Computed values

CdHg2Zn2Se5 (Imm2), (010) surface, 6.3 Å film
functional: DFT-LDA
surface energy: 0.4 J/m²

InSc3Mg (Cmcm, #63), (001)-oriented surface, 9.3 Å film
functional: PET-MAD-S 1.6 (machine-learned potential)
surface energy: 1.2 J/m²

KRbC2 (Pnma, #62), (010)-oriented surface, 14.3 Å film
functional: DFT (PBEsol)
surface energy: 0.3 J/m²

CaY2O2 (I4/mmm), (101) surface, 11.3 Å film
functional: hybrid DFT (HSE06)
remark: doubtful: it includes the strain energy of another functional's geometry
surface energy: 0.8 J/m²

Zn2Hg3Te5 (I-4m2, #119), (100)-oriented surface, 8.9 Å film
functional: HISS
remark: doubtful: it includes the strain energy of another functional's geometry
surface energy: 0.2 J/m²

SrIrIn2Ga2 (Pmma), (001) surface, 7.3 Å film
functional: DFT (PBEsol)
surface energy: 0.9 J/m²

GaSc3O (P6_3/mmc, #194), (10-10)-oriented surface, 10.5 Å film
functional: r2SCAN+rVV10
surface energy: 1.5 J/m²

NiRuW2 (I4/mmm, #139), (100)-oriented surface, 5.7 Å film
functional: hybrid DFT (HSE06)
remark: doubtful: it includes the strain energy of another functional's geometry
surface energy: 3.5 J/m²